{"formula": "methylated amorphous SiO2 with 2.8 × 10¹⁴ Si-CH3/cm² and 1.4 × 10¹⁴ OH/cm² (SiOCH model)", "case": "reaction [CHO2]* + Ru(EtCp)2 → EtCp* + [CHO2]Ru(EtCp) (Ru(EtCp)2 = bis(ethylcyclopentadienyl)ruthenium) at a full inhibitor layer of HCOOH (bound by HCOOH + OH* → CHO2* + H2O; 1.4 per nm²), less one molecule per cell,, at a gas pressure of 10 Pa, in a 1.45 nm² simulation cell", "xc": "transition-state theory on optB88-vdW//r2SCAN+rVV10", "remark": "not checked against measurements; from a constrained structure, not a true saddle; one patch of a glass that a learned potential made; the slab may have a lower form; with estimated vibrations", "log10(k/s⁻¹) from the adsorbed state at 250 °C": -17.9}
{"formula": "amorphous HfO2 with 6.7 OH/nm²", "case": "reaction O-H* + HfCp2Cl2 → O-Hf(C5H5)2Cl* + HCl (HfCp2Cl2 = dichlorobis(cyclopentadienyl)hafnium) at a full inhibitor layer of butanethiol (bound by BuSH + OH* → C4H9S* + H2O; 3.3 per nm²), less one molecule per cell,, at a gas pressure of 10 Pa, in a 1.19 nm² simulation cell", "xc": "transition-state theory on rev-vdW-DF2//r2SCAN+rVV10", "remark": "not checked against measurements; from a constrained structure, not a true saddle; one patch of a glass that a learned potential made; with estimated vibrations", "log10(k/s⁻¹) from the adsorbed state at 250 °C": 12.4, "lg of the reactive collision probability at the surface at 250 °C": -1.5}
{"formula": "Mo(110) (clean surface)", "case": "reaction Mo(PhEt)2 → Mo(PhEt)* + PhEt* (Mo(PhEt)2 = bis(ethylbenzene)molybdenum) at a full inhibitor layer of butanethiol (bound by BuSH → C4H9S* + ½ H2; 5.9 per nm²), at a gas pressure of 10 Pa, in a 1.54 nm² simulation cell", "xc": "transition-state theory on optB88-vdW//r2SCAN+rVV10", "remark": "not checked against measurements; a surface atom is drawn up, over an unknown barrier; from a constrained structure, not a true saddle; the top may be a constrained point on the way into the layer; with estimated vibrations", "log10(k/s⁻¹) from the adsorbed state at 250 °C": -73.4}
{"formula": "amorphous Al2O3 with 7.2 OH/nm²", "case": "reaction O-[C3H9Si]* + MoO2Cl2 → O-MoO2Cl* + [C3H9Si]Cl at a full inhibitor layer of (diethylamino)trimethylsilane (bound by SiMe3(NEt2) + H* → SiC3H9* + C4H11N; 2.7 per nm²), less one molecule per cell,, at a gas pressure of 10 Pa, in a 1.11 nm² simulation cell", "xc": "transition-state theory on optB88-vdW//r2SCAN+rVV10", "remark": "not checked against measurements; one patch of a glass that a learned potential made; the slab has a lower form; with estimated vibrations", "log10(k/s⁻¹) from the adsorbed state at 400 °C": 1.6}
{"formula": "amorphous Si3N4 with 4.3 NH2 and 4.3 NH per nm², carrying the product of Ru(chd)(CO)3 → Ru(chd)(CO)2* + CO", "case": "reaction Ru(chd)(CO)2* + H2 → RuH(CO)2(chd·H)* (and then RuC8H10O2 leaves to the gas), at a gas pressure of 10 Pa, in a 1.16 nm² simulation cell", "xc": "transition-state theory on optB88-vdW//r2SCAN+rVV10", "remark": "not checked against measurements; its edge-sharing tetrahedra may be unusually reactive; one patch of a glass that a learned potential made; the slab has a lower form", "log10(k/s⁻¹) from the adsorbed state at 250 °C": 3.6}
{"formula": "bare Ru(0001)", "case": "reaction [C4H9S]* + Ru(cymene)(chd) → [C4H9S]Ru(cymene)* + chd (Ru(cymene)(chd) = (1,3-cyclohexadiene)(p-cymene)ruthenium) at a full inhibitor layer of butanethiol (bound by BuSH → C4H9S* + ½ H2; 5.7 per nm²), 1.57 nm² cell, gas at 10 Pa", "xc": "transition-state theory on optB88-vdW//r2SCAN+rVV10", "remark": "not checked against measurements; from a constrained structure, not a true saddle; with estimated vibrations", "log10(k/s⁻¹) from the adsorbed state at 250 °C": -64.3}
{"formula": "W(110) (clean surface)", "case": "reaction [C2H3O2]* + Mo(cht)(CO)3 → [C2H3O2]Mo(cht)(CO)2* + CO (Mo(cht)(CO)3 = tricarbonyl(cycloheptatriene)molybdenum) at a full inhibitor layer of acetic acid (bound by AcOH → C2H3O2* + ½ H2; 7.4 per nm²), less one molecule per cell,, at a gas pressure of 10 Pa, in a 1.48 nm² simulation cell", "xc": "transition-state theory on optB88-vdW//r2SCAN+rVV10", "remark": "not checked against measurements; a lower path may exist; from a constrained structure, not a true saddle; with estimated vibrations", "log10(k/s⁻¹) from the adsorbed state at 250 °C": -10.4}
{"formula": "Si(100)-2×1:H, with a single H on every dimer atom", "case": "reaction Si-H* + Hf(NEtMe)4 → Si-NEtMe* + HfH(NEtMe)3 (Hf(NEtMe)4 = tetrakis(ethylmethylamido)hafnium), at a gas pressure of 10 Pa, in a 1.18 nm² simulation cell", "xc": "transition-state theory on optB88-vdW//r2SCAN+rVV10", "remark": "r2SCAN+rVV10 missed its lab check on sticking probabilities; a higher saddle may lie on the way; an unconfirmed saddle; crowded by its periodic images; from a constrained structure, not a true saddle; with estimated vibrations", "log10(k/s⁻¹) from the adsorbed state at 250 °C": 1.3}
{"formula": "a-Si2N2O with NH2, OH and NH surface densities of 1.7, 3.4 and 3.4 nm⁻²", "case": "reaction N-H* + SiMe3(NMe2) → N-SiMe3* + HNMe2 (SiMe3(NMe2) = (dimethylamino)trimethylsilane), at a gas pressure of 10 Pa, in a 1.18 nm² simulation cell", "xc": "transition-state theory on HSE06-D3(BJ)//r2SCAN+rVV10", "remark": "r2SCAN+rVV10 missed its lab check on sticking probabilities; its edge-sharing tetrahedra may be unusually reactive; one patch of a glass that a learned potential made; the slab has a lower form; with estimated vibrations", "log10(k/s⁻¹) from the adsorbed state at 250 °C": -0.7}
{"formula": "bare (100) face of TiN", "case": "reaction Mo(cht)(CO)3 → C10H7MoO3* + H* (by C-H scission, on the surface's metal atoms; Mo(cht)(CO)3 = tricarbonyl(cycloheptatriene)molybdenum) at a full inhibitor layer of butylphosphonic acid (bound by BuPO3H2 → PC4H10O3* + ½ H2; 5.6 per nm²), less one molecule per cell,, at a gas pressure of 10 Pa, in a 1.78 nm² simulation cell", "xc": "transition-state theory on optB88-vdW//r2SCAN+rVV10", "remark": "not checked against measurements; from a constrained structure, not a true saddle; its electronic state is in doubt; with estimated vibrations", "log10(k/s⁻¹) from the adsorbed state at 250 °C": -31.0}
{"formula": "amorphous TiO2 with 4.1 OH/nm²", "case": "reaction [C5H13O2Si]* + Ru(tmm)(CO)3 → [C5H13O2Si]Ru(tmm)(CO)2* + CO (Ru(tmm)(CO)3 = tricarbonyl(trimethylenemethane)ruthenium) at a full inhibitor layer of trimethoxy(propyl)silane (bound by Si(nPr)(OMe)3 + H* → SiC5H13O2* + CH4O; 2.0 per nm²), less one molecule per cell,, at a gas pressure of 10 Pa, in a 1.46 nm² simulation cell", "xc": "transition-state theory on optB88-vdW//r2SCAN+rVV10", "remark": "not checked against measurements; one patch of a glass that a learned potential made; with estimated vibrations", "log10(k/s⁻¹) from the adsorbed state at 250 °C": -7.6}